{"formula": "an extra Cl atom in amorphous Ti42Si8N50", "case": "in one cell, at the most stable site, with nearby atoms Ti 2.44, Ti 2.55, Ti 2.62, Ti 2.75 Å away, without zero-point energy", "xc": "PBEsol on rescaled r2SCAN geometries", "remark": "not checked against measurements; a site's energy may be too low, if the glass itself settled; a most stable site has a host atom moved to another place, and a lower one may have been missed; a learned potential made the glass", "solution energy per atom at the most stable site relative to Cl2 gas [eV]": -2.32}
{"formula": "additional F atom in a-TiN", "case": "before zero-point correction, for one supercell, atom in its lowest-energy position 2.07 Å, 2.14 Å and 2.57 Å from three nearby Ti atoms", "xc": "PBEsol on rescaled r2SCAN geometries", "remark": "not checked against measurements; a cell of the glass isn't fully settled; a most stable site has a host atom moved to another place, and a lower one may have been missed; a learned potential made the glass", "solution energy per atom at the most stable site relative to F2 gas [eV]": -4.51}
{"formula": "additional O atom in a-Ta36Si14N50", "case": "averaged over supercells, no ZPE correction", "xc": "r²SCAN", "remark": "not checked against measurements; the glass itself settled at a site, which makes this unsure; a cell of the glass isn't fully settled; a learned potential made the glass", "solution energy per atom at the most stable site relative to triplet O2 gas [eV]": -4.20}
{"formula": "additional C atom in a-Ta2N", "case": "in one cell, at the most stable site, with nearby atoms Ta 2.12, Ta 2.16, Ta 2.18, Ta 2.20, Ta 2.27, Ta 2.42 Å away, without zero-point energy", "xc": "PBEsol on rescaled r2SCAN geometries", "remark": "not checked against measurements; a learned potential made the glass", "solution energy at the most stable site (per atom, from diamond) [eV]": -1.08}
{"formula": "additional H atom in a-Ti42Si8N50", "case": "before zero-point correction, for one supercell, atom in its lowest-energy position 1.91 Å, 1.94 Å and 2.16 Å from three nearby Ti atoms", "xc": "r²SCAN", "remark": "not checked against measurements; a learned potential made the glass", "solution energy per atom at the most stable site relative to H2 gas [eV]": -0.77}
{"formula": "additional O atom in a-Ta50Si20N30", "case": "one cell, most stable site, distances to neighboring Ta atoms 2.04, 2.12, 2.13 and 2.16 Å, without ZPE correction", "xc": "r²SCAN", "remark": "not checked against measurements; a learned potential made the glass", "solution energy per atom at the most stable site relative to triplet O2 gas [eV]": -3.64}
{"formula": "an extra F atom in amorphous Ti35Al15N50", "case": "in one cell, at the most stable site, with nearby atoms Al 1.84, Ti 2.15, Ti 2.35, Ti 2.47 Å away, without zero-point energy", "xc": "RPBE on rescaled r2SCAN geometries", "remark": "not checked against measurements; a learned potential made the glass", "solution energy per atom at the most stable site relative to F2 gas [eV]": -4.42}
{"formula": "additional C atom in a-WSi2", "case": "in one cell, at the most stable site, with nearby atoms Si 1.87, Si 1.93, Si 1.98, Si 1.99, Si 1.99 Å away, without zero-point energy", "xc": "PBEsol on rescaled r2SCAN geometries", "remark": "not checked against measurements; a learned potential made the glass", "solution energy at the most stable site (per atom, from diamond) [eV]": 0.71}
{"formula": "additional H atom in a-Pd78Cu6Si16", "case": "averaged over supercells, no ZPE correction", "xc": "PBEsol on rescaled r2SCAN geometries", "remark": "the same calculation in r2SCAN missed its lab check on diffusion barriers; a lowest site has an imaginary mode, so a lower one may exist; a learned potential made the glass", "solution energy per atom at the most stable site relative to H2 gas [eV]": -0.40}
{"formula": "additional F atom in a-W2N", "case": "before zero-point correction, for one supercell, atom in its lowest-energy position 2.15 Å, 2.19 Å and 2.37 Å from three nearby W atoms", "xc": "PBEsol on rescaled r2SCAN geometries", "remark": "not checked against measurements; the glass itself settled at a site, which makes this unsure; a learned potential made the glass", "solution energy per atom at the most stable site relative to F2 gas [eV]": -2.74}
{"formula": "an extra Cl atom in amorphous Ti37Al27C36", "case": "mean over cells, without zero-point energy", "xc": "RPBE on rescaled r2SCAN geometries", "remark": "not checked against measurements; a site's energy may be too low, if the glass itself settled; a most stable site has a host atom moved to another place, and a lower one may have been missed; a learned potential made the glass", "solution energy per atom at the most stable site relative to Cl2 gas [eV]": -0.18}
{"formula": "an extra H atom in amorphous Ir45Ta55", "case": "mean over cells, without zero-point energy", "xc": "PBEsol on rescaled r2SCAN geometries", "remark": "the same calculation in r2SCAN missed its lab check on diffusion barriers; a learned potential made the glass", "solution energy per atom at the most stable site relative to H2 gas [eV]": -0.56}
{"formula": "additional C atom in a-Ta4N5", "case": "in one cell, at the most stable site, with nearby atoms Ta 2.08, Ta 2.13, Ta 2.13, Ta 2.19, Ta 2.32 Å away, without zero-point energy", "xc": "RPBE on rescaled r2SCAN geometries", "remark": "not checked against measurements; a learned potential made the glass", "solution energy at the most stable site (per atom, from diamond) [eV]": 0.34}
{"formula": "additional F atom in a-Ta2N", "case": "one cell, most stable site, distances to neighboring Ta atoms 2.21, 2.32, 2.71 and 2.78 Å, without ZPE correction", "xc": "RPBE on rescaled r2SCAN geometries", "remark": "not checked against measurements; a most stable site has a host atom moved to another place, and a lower one may have been missed; a learned potential made the glass", "solution energy per atom at the most stable site relative to F2 gas [eV]": -3.26}
{"formula": "additional Cl atom in a-Ta2N", "case": "in one cell, at the most stable site, with nearby atoms Ta 2.51, Ta 2.56, Ta 2.67, Ta 2.68, Ta 2.78, N 2.79 Å away, without zero-point energy", "xc": "RPBE on rescaled r2SCAN geometries", "remark": "not checked against measurements; the glass itself settled at a site, which makes this unsure; a most stable site has a host atom moved to another place, and a lower one may have been missed; a learned potential made the glass", "solution energy per atom at the most stable site relative to Cl2 gas [eV]": -0.78}
{"formula": "additional H atom in a-Ta50N32O18", "case": "before zero-point correction, for one supercell, atom in its lowest-energy position 1.93 Å, 2.01 Å and 2.07 Å from three nearby Ta atoms", "xc": "RPBE on rescaled r2SCAN geometries", "remark": "not checked against measurements; a learned potential made the glass", "solution energy per atom at the most stable site relative to H2 gas [eV]": -0.43}